Computed values

oxidation of the Si-H bond of Si(GeH3)3-H (SiGe cluster model) by H2O2(aq) with NH3(aq), multi-step oxidation pathway, 3 extra explicit waters, 1 mol L⁻¹ pre-associated etchant
functional: r²SCAN-D4/SMD//B3LYP-D4
remark: this method missed its lab check
overall free-energy barrier ΔG‡ (25 °C, largest climb from the reactants or any earlier minimum): 68.1 kJ mol⁻¹
log10 of the Eyring rate constant per bond (s⁻¹) at 25 °C and 1 M preassociated etchant: 0.9

•N≡Si2Ga dangling bond with an added H, near the interface of Si3N4 on polar-face GaN, 1.4 Å into amorphous Si3N4 from interface 1 (Ga face, (0001), of GaN)
functional: DFT (r2SCAN)
remark: one site in one model; the carrier is trapped on other atoms nearby; a lower structure may be missing; a form with H as a separate proton is probably lower; not checked against measurements
binding energy Eb referenced to an isolated H atom, positive for a bound state, with the defect charge unchanged at 0: 4.00 eV
H binding energy Eb (free-atom reference, EF at the GaN VBM, positive = bound): 4.00 eV

reaction SiH3Cl* → SiH3* + Cl* on Si-terminated PtSi(011) (axes b < a < c) precovered with 17.7 Pt per nm², slab cell with a surface area of 1.58 nm²
functional: RPBE//rev-vdW-DF2
remark: not checked against measurements; an adsorbed state may be short-lived; it may split as it lands; a bond is so stretched that an adsorbate may be little more than its pieces
reaction energy with each species adsorbed separately: -1.12 eV

CH3CCH(ads) on RuAl(110) with Al/Ru termination
functional: r²SCAN+rVV10//rev-vdW-DF2
remark: the same calculation in rev-vdW-DF2 missed its lab check on binding energies; the slab's lower magnetic state isn't used
harmonic free energy of adsorption at 10 Pa and 200 °C: -2.02 eV
harmonic free energy of adsorption at 10 Pa and 300 °C: -1.75 eV
harmonic free energy of adsorption at 10 Pa and 400 °C: -1.49 eV

vapor-phase conversion of IrCl3 and Al(C2H5)3 into Ir(C2H5)Cl2 and Al(C2H5)2Cl by exchange of ligands
functional: collision theory for hard spheres 5 Å across
remark: not checked against measurements; no saddle was found, and the real rate may be far lower
log10 k∞ at 100 °C (upper limit, k∞ in cm³ molecule⁻¹ s⁻¹): -9.6
log10 k∞ at 200 °C (upper limit, k∞ in cm³ molecule⁻¹ s⁻¹): -9.6
log10 k∞ at 300 °C (upper limit, k∞ in cm³ molecule⁻¹ s⁻¹): -9.5
log10 k∞ at 400 °C (upper limit, k∞ in cm³ molecule⁻¹ s⁻¹): -9.5

Os (P63/mmc), free-standing 1.08 nm thick (0001) film, 5 atomic layers, with 7.7 Cl atoms/nm² adsorbed in an ordered layer on the top face, 300 K, current along [11-20]
functional: PBEsol + non-self-consistent spin-orbit coupling on rescaled r²SCAN geometries
remark: not checked against measurements; the adsorbed atoms are so close that they probably repel and overlap
G_ball/W: 14.4 G₀/nm
ballistic conductance per unit area: 1.04 ×10¹⁵ S/m²
ballistic G/A as a fraction of the bulk value: 0.918
conductivity relative to bulk at the same constant relaxation time: 0.586
G_bal/G_bal,clean along the same crystal direction: 0.687

amorphous In-Zn oxide (In:Zn = 2:1), In atom (bonded to 5 O and 1 H; to 5 O without the defect; 2.06 Å from the defect) at interstitial H (charge -1; as H on metal; nearest metals In at 2.0 Å, In at 2.1 Å, In at 2.8 Å, In at 3.0 Å and Zn at 3.0 Å)
functional: DFT (r2SCAN)
remark: not checked against measurements; a learned potential made the glass; usually not the lowest form at this charge; includes a lasting rearrangement of the glass; without the cell's charged background, about 0.2 eV higher per unit of positive charge; with the core hole its sign may differ
initial-state chemical shift of the In 1s binding energy from its mean in the defect-free film: 0.45 eV
change in the atom's initial-state In 1s binding energy on introducing the defect: 0.35 eV

alpha-aluminum oxide, zirconium atom occupying an aluminum lattice site neighboring a calcium atom occupying an aluminum lattice site, charge +1, spin 1/2, about C1 symmetry, nucleus: Al with 6 O at 1.85 to 1.98 Å, 1.87 Å from the atom with the most spin
functional: PBEsol on HSE06 geometries
remark: the sign means little, as η is near 1
aluminum-27 nuclear quadrupole coupling eQV_zz/h: 1.43 MHz